Simulation summary

| Compound | Space group | Functional | Remark | Bulk ballistic conductance per unit area along [10-1] at 300 K [×10¹⁵ S/m²] |
|---|---|---|---|---|
| OsSi | Pm-3m | PBEsol on rescaled r²SCAN geometries | not checked against measurements | 0.470 |